Calculated properties

crystal; space group; system; method; remark; result; measured
rhombohedral Co3 Pd1 Si4; R3, No. 146; -; PET-OMat-S (machine-learned potential); without LO-TO splitting; highest zone-center phonon 394 cm-1; -
trigonal Bi1 Cl1 Cu1 Sb1; P3m1, No. 156; at 2 GPa; PBE+D3(BJ); doubtful: the gap is so narrow that the bands may be inverted; electron effective mass 0.47 m_e; -
tetragonal Cu1 In1 Se4 Zn2; I-42m, No. 121; at 2 GPa; DFT (LDA); -; volume 22.1 Å³/atom; -
monoclinic Ga5 In1 S2 Se4; Cm, No. 8; -; MACE-MPA-0+D3(BJ) (machine-learned potential); -; volume 24.6 Å³/atom; -
trigonal S5 Se1 Sn3; P3m1, No. 156; -; DFT (LDA); -; volume 21.9 Å³/atom; -
rhombohedral O6 Pb2 Sn1 Ti1; R3m, No. 160; -; PBEsol+U; doubtful: it includes the strain energy of another functional's geometry; energy relative to the P4/mmm structure -13.57 meV/atom; -
rhombohedral In2 S1 Se1; R3m, No. 160; (0001) in-plane biaxial strain of +1.5%; PBE+D3(BJ); -; "energy relative to the unstrained cell 2.898 meV/atom; mean in-plane stress, positive in tension 1.115 GPa"; -
hexagonal niobium monophosphide; P63/mmc, No. 194; NiAs-type starting geometry; DFT-PBE; doubtful; mean Fermi velocity 3.026 10⁵ m/s; -
3R-MoSe2; R3m; -0.75% biaxial strain in the (0001) plane; GFN1-xTB (tight binding); doubtful: it relaxed to a cell whose proportions differ from the given one's by over 8%; "hole mass (harmonic mean over directions) 1.274 m_e; energy relative to the unstrained cell 1.090 meV/atom; mean in-plane stress, positive in tension -1.187 GPa"; MoSe2 (phase not stated): hole mass 0.75 m_e (monolayer, spin-resolved, heavier of two spin-split valence bands)
Rb2CuCl4; Cmce; +2% biaxial strain in the (001) plane, other dimensions held; DFT-PBEsol; -; "mean distance to the nearest neighbour 2.593 Å; shortest distance from Rb to its first shell of neighbours 3.315 Å; longest distance from Rb to its first shell of neighbours 3.572 Å"; -
orthorhombic Al4 As5 Ga1; Imm2, No. 44; -; GFN1-xTB (tight binding); -; lowest optical phonon at the zone centre (negative if imaginary) 53.43 cm⁻¹; -
tetragonal Ag1 Cu2 Ni1; P4/mmm, No. 123; in the unit cell of NiCu2Zn; DFT-PBE; -; "density of states within about 0.2 eV of the Fermi level 0.501 states/eV per atom; largest spin moment on one atom 0.000 μB; Drude plasma energy (mean over directions) 6.202 eV; Drude plasma energy (in the basal plane) 6.159 eV; Drude plasma energy (along c) 6.287 eV; resistivity times mean free path, ρλ (mean over directions) 8.077 10⁻¹⁶ Ω m²"; -
trigonal C4 Ge2 Si3 Sn3; P3m1, No. 156; -; MACE-MPA-0 (machine-learned potential); doubtful: it includes the strain energy of another functional's geometry; formation energy 0.43 eV/atom; -
orthorhombic Ni2 Ru1 Si6; Immm, No. 71; -; PET-OMat-S (machine-learned potential); -; volume 13.9 Å³/atom; -
cubic perovskite BaNbO3; -; at 6 GPa; PW91; -; calculated band gap 0.00 eV; -
Ga3PAs2; P63mc; -; PET-OMat-S+D3(BJ) (machine-learned potential); -; formation energy -0.31 eV/atom; -